formula	space group	system	theory	remark	result
free pair of neutral nitrogen and barium atoms	-	lowest electronic state found, relative to the separate atoms	scalar-relativistic PBE0	not checked against measurements	interaction energy (0.2 Å apart) 7167.0 eV; interaction energy (0.25 Å apart) 4416.1 eV; interaction energy (0.3 Å apart) 2913.4 eV; interaction energy (0.35 Å apart) 2030.0 eV; interaction energy (0.4 Å apart) 1458.8 eV; interaction energy (0.45 Å apart) 1062.2 eV
Co	Fm-3m	interstitial N, ferromagnetic, most stable site, N next to 6 Co, N taken from N2 gas	r2SCAN on rescaled RPBE geometries	the same calculation in RPBE missed its lab check on heats of solution; this functional tends to overestimate metals' moments	solution energy (without zero-point energy) 1.12 eV; solution energy (with zero-point energy from RPBE) 1.14 eV
gaseous W(C6H6)(CO)2	-	name: (benzene)dicarbonyltungsten	ωB97M-V//ωB97X-D3(BJ)	-	change in the cation's energy on relaxing from the neutral's geometry -0.24 eV; change in the anion's energy on relaxing from the neutral's geometry -0.21 eV
wurtzite gallium nitride	-	substitutional beryllium impurity at the gallium site (Be_Ga), charge -1, no free-carrier scattering, averaged over directions	r2SCAN + T-matrix and Boltzmann transport	this method missed its lab check on dopants that give free carriers; the defect's scattering is probably a little low	lattice thermal conductivity at 300 K (1e17 defects/cm³) 240 W/(m K); lattice thermal conductivity at 300 K (1e18 defects/cm³) 238 W/(m K); lattice thermal conductivity at 300 K (1e19 defects/cm³) 223 W/(m K); lattice thermal conductivity at 300 K (1e20 defects/cm³) 159 W/(m K); lattice thermal conductivity at 300 K (1e21 defects/cm³) 70.8 W/(m K)
α-quartz silica	#154	complex of a substitutional germanium impurity at the silicon site and the oxygen vacancy (Ge_Si–V_O), charge +1, spin 1/2, about C1 symmetry, nucleus: Si with 4 O at 1.61 to 1.62 Å, 3.2 Å from the atom with the most spin	HSE06	this charge is never the stable one	net spin on the atom (in its Voronoi cell) 0.007 electrons; net s spin on the atom (in its PAW sphere) 0.003 electrons; net p spin on the atom (in its PAW sphere) 0.005 electrons; net d spin on the atom (in its PAW sphere) 0.002 electrons
pristine ruthenium (0001) substrate	-	C atom (bonded to H and 2 C, and to Ru of the surface; one of 3 alike) of intact adsorbed benzene, coverage 0.99 per nm²	PBEsol ΔSCF on r2SCAN+rVV10 geometries	not checked against measurements	core-level C 1s binding-energy shift (relative to C bonded to H and 2 C in gaseous C6H6, after adding the adsorbate-free surface's work function) -0.92 eV
clean (110) surface of molybdenum	-	reaction [C2H5O]* + Mo(NtBu)2(NMe2)2 → NMe2* + [C2H5O]Mo(NtBu)2(NMe2) (Mo(NtBu)2(NMe2)2 = bis(tert-butylimido)bis(dimethylamido)molybdenum) at a full inhibitor layer of ethanol (bound by EtOH → C2H5O* + ½ H2; 5.9 per nm²), 1.54 nm² cell	optB88-vdW//r2SCAN+rVV10	not checked against measurements; from a constrained structure, not a true saddle	transition-state energy (relative to the separated reactants) 0.93 eV; activation barrier (from the adsorbed state) 1.92 eV
OH-covered Si-terminated C54-TiSi2(111)	-	1.36 nm² cell	optB88-vdW//rev-vdW-DF2	not checked against measurements; the surface itself rearranges	mean formation energy per adsorbate (6.6 per nm², against H2O(g) and H2(g)) -1.19 eV
OH-terminated amorphous TiO2 (4.1 OH nm⁻²)	-	reaction MoCl5 → MoCl4* + Cl* at a full inhibitor layer of acetylacetone (enol) (bound by Hacac + OH* → C5H7O2* + H2O; 2.0 per nm²), less one molecule per cell,, 1.46 nm² cell, gas at 10 Pa	transition-state theory on rev-vdW-DF2//r2SCAN+rVV10	not checked against measurements; from a constrained structure, not a true saddle; one patch of a glass that a learned potential made; the product can fall back, so it assumes a further step that takes 1 s; the true top may be higher; with estimated vibrations	log10 of the net rate per site in s⁻¹, ignoring competing reactions (250 °C) -2.6; log10 of the net rate per site in s⁻¹, ignoring competing reactions (400 °C) -5.2; log10 of the net rate per site in s⁻¹, ignoring competing reactions (550 °C) -6.8
perovskite SrTiO3 with 6 Sr replaced by Y and 6 Ti by Al in a supercell of 8 formula units	-	one quasi-random cell, stress-free, space group Pm	r2SCAN+rVV10	not checked against measurements	share of O in the valence band edge 0.92; share of Ti in the conduction band edge 0.83; share of O in the conduction band edge 0.15
methyl-terminated OSG (SiCOH) with Me/Si = 1.0 (Si22C22O33H66 cell)	-	reaction Si-O + H2 → Si-H + H-O of one molecule with one Si-O bond, at one 1.63 Å bond picked for a low transition state, with the attacked Si bonded to 3 O and 1 C, and the leaving O to 2 Si at an angle of 132° to the bond, in the product	r2SCAN+rVV10	the glass is a bond-switching model	distance from the attacked Si to the leaving O 3.38 Å; distance from the attacked Si to the molecule's attacking H 1.47 Å; distance from the molecule's attacking H to the transferred H 2.49 Å; distance from the leaving O to the transferred H 0.97 Å
single Pt_Si defect 2.5 Å beneath the Si-terminated t-MoSi2(112) surface	-	-	BEEF-vdW on rescaled rev-vdW-DF2 geometries	the same calculation in rev-vdW-DF2 missed its lab check on pure metals	substitution energy (Pt taken from solid Pt, Si returned to solid Si) 1.70 eV; segregation energy (from the like site 4.4 Å deep, negative if this site is favored) -0.56 eV